SrAgIn2Sn in I4mm, neutral antisite Sn on the In sublattice (SnIn), 25 atoms per supercell, pure elements as reference / HSE (remark: doubtful: it includes the strain energy of another functional's geometry) / energy of formation: 0.3 eV
Sc6Ga2O in Fm-3m, neutral antisite Ga on the Sc sublattice (GaSc), 36 atoms per supercell, pure elements as reference / HSE (remark: doubtful: it includes the strain energy of another functional's geometry) / energy of formation: 0.1 eV
NbFe2In in Fm-3m, neutral In-on-Nb antisite, 32-atom cell, from the pure elements / SevenNet-0 (machine-learned potential) / energy of formation: 1.3 eV
MgNi9Ge2 in P4/mmm, neutral Ge vacancy (VGe), 48 atoms per supercell, pure elements as reference / r²SCAN / energy of formation: 2.8 eV
TaPt2S3Se3 in P3m1, neutral Pt vacancy (site 2 of 2), 36-atom cell, from the pure elements / SevenNet-0 (machine-learned potential) (remark: doubtful: it includes the strain energy of another functional's geometry) / energy of formation: 2.4 eV
SrRh2SiAs in I4mm, neutral antisite Si on the Rh sublattice (SiRh), 25 atoms per supercell, pure elements as reference / r²SCAN / energy of formation: 2.4 eV
Mg2AuGaSe4 in I-42m, neutral antisite Mg on the Au sublattice (MgAu), 32 atoms per supercell, pure elements as reference / GGA-PBEsol / energy of formation: -1.4 eV
Mg5Ni3O8 in R-3m, neutral Mg vacancy (VMg) (site 3 of 3), 32 atoms per supercell, pure elements as reference / BEEF-vdW (remark: doubtful: it includes the strain energy of another functional's geometry) / energy of formation: 4.6 eV
Mg6La2Si3 in P31m, neutral La vacancy, 66-atom cell, from the pure elements / PET-OMat-S (machine-learned potential) / energy of formation: 3.3 eV
ThIrSi3 in I4mm, neutral Ar interstitial defect (Ar_i), -2% biaxial strain in the (001) plane of the ordered structure, 25-atom supercell, referenced to the pure elements / r²SCAN (remark: doubtful: it includes the strain energy of another functional's geometry) / energy of formation: 10.6 eV
Au3Ag12In in P4/mmm, neutral antisite In on the Ag sublattice (InAg) (site 4 of 5), 32 atoms per supercell, pure elements as reference / r²SCAN / energy of formation: -0.3 eV
Ba2LaRuO6 in P-1, neutral O vacancy (VO) (site 3 of 3), 30 atoms per supercell, pure elements as reference / r2SCAN+rVV10 (remark: not the ground state; doubtful: it includes the strain energy of another functional's geometry) / energy of formation: 4.6 eV
Sc3Zr5N8 in R-3m, neutral N vacancy (VN) (next to 2 Sc and 4 Zr), 32 atoms per supercell, pure elements as reference / HSE (remark: doubtful: it includes the strain energy of another functional's geometry) / energy of formation: 3.6 eV
VPd2Au2 in I4/mmm, neutral antisite vanadium on the Au sublattice, 25 atoms per supercell, pure elements as reference / r²SCAN / energy of formation: -0.6 eV
Hf3InN in Cmcm, neutral Hf vacancy (VHf) (14-fold site), 30 atoms per supercell, pure elements as reference / HSE (remark: doubtful: it includes the strain energy of another functional's geometry) / energy of formation: 2.6 eV
TiSn2TaSe8 in C2/m, neutral Se vacancy (VSe) (site 1 of 4), 24 atoms per supercell, pure elements as reference / rVV10 / energy of formation: 1.0 eV